HCOOH adsorbed on Ru(10-15) precovered with 1.2 chd per nm² (1.69 nm² cell, chd: 1,3-cyclohexadiene) was studied in r2SCAN+rVV10//rev-vdW-DF2 (remark: the same calculation in rev-vdW-DF2 missed its lab check on clean surfaces; an adsorbed state may be short-lived; the clean surface's cell may differ in width), where its change in adsorbate binding energy from the clean surface (positive = weakened, negative = strengthened) equals 0.24 eV.
Within RPBE//rev-vdW-DF2, MoCp(CO)2(NO) adsorbed on Mo(321) precovered with 10.8 H per nm² (slab area 1.67 × 10⁻¹⁴ cm² per cell) (remark: the same calculation in rev-vdW-DF2 missed its lab check on clean surfaces; an adsorbed state may be short-lived; it may split as it lands) is found to have a change in adsorbate binding energy from the clean surface (positive = weakened, negative = strengthened) of 1.87 eV.
Within RPBE//rev-vdW-DF2, SiHCl3 adsorbed on Si-terminated Mo3Si(110) precovered with 8.9 C per nm² (slab area 1.35 × 10⁻¹⁴ cm² per cell) (remark: the same calculation in rev-vdW-DF2 missed its lab check on clean surfaces; the surface itself rearranges; may include a further rebuilding of the surface; it binds differently on the clean surface) is found to have a change in adsorbate binding energy from the clean surface (positive = weakened, negative = strengthened) of 0.10 eV.
NO adsorbed on Rh(111) precovered with 2.5 Me-amd per nm² (1.57 nm² cell, Me-amd: N,N'-dimethylacetamidinate) was studied in rev-vdW-DF2 (remark: this method missed its lab check on clean surfaces; the clean surface's cell may differ in width), where its change in adsorbate binding energy from the clean surface (positive = weakened, negative = strengthened) equals -0.23 eV.
IrF6 adsorbed on Ir(211) precovered with 7.3 CO per nm² (1.09 nm² cell) was studied in r2SCAN+rVV10//rev-vdW-DF2 (remark: the same calculation in rev-vdW-DF2 missed its lab check on clean surfaces; an adsorbed state may be short-lived; the layer has a lower arrangement that the search missed; it binds differently on the clean surface), where its change in adsorbate binding energy from the clean surface (positive = weakened, negative = strengthened) equals 0.30 eV.